Computed values

substitutional nitrogen (N_O) near the interface in an amorphous HfO₂-on-InGaZn₄O₇ stack, both layers amorphous (4.0 Å into the amorphous InGaZn4O7 from interface 2, at a site bonded to 1 Ga + 2 Zn) was studied in DFT-HSE06 (remark: one site in one model; a metastable level; the glass itself may hold the carrier; not converged with the cell's size; this method missed its lab check; includes rebonding), where its vertical CTL (+1 → +2) referenced to the VBM of a-InGaZn₄O₇ equals 0.32 eV, its structural relaxation energy after vertical charging, q = +1 to q = +2 equals 1.88 eV and its configuration coordinate displacement ΔQ for the +2/+1 transition equals 13.8 amu^½ Å.

N on O's site near the interface of amorphous Al2O3 on amorphous InGaZn4O7 (2.3 Å into the amorphous Al2O3 from interface 1, at a site bonded to 4 Al) was studied in DFT-HSE06 (remark: one site in one model; a metastable level; includes a wider rearrangement of the stack; not converged with the cell's size; its depth differs with its charge; this method missed its lab check; includes rebonding), where its vertical CTL (+1 → +2) referenced to the VBM of a-InGaZn₄O₇ equals -0.14 eV, its structural relaxation energy after vertical charging, q = +1 to q = +2 equals 1.69 eV and its configuration coordinate displacement ΔQ for the +2/+1 transition equals 12.2 amu^½ Å.